Computed values

1. hydroxylated monoclinic ZrO2 (-111) facet with 4.5 μ-OH groups per nm², Cl atom (bonded to Ta; accepting 2 H bonds from O; one of 3 alike) of intact adsorbed TaCl5, coverage 0.75 per nm²: r²SCAN+rVV10 (remark: a bond of the surface opens) d(Cl–Ta) 2.39 Å, min. accepted H-bond length (H···A, donor O) 2.16 Å, height relative to the topmost heavy atom of the surface before adsorption 2.3 Å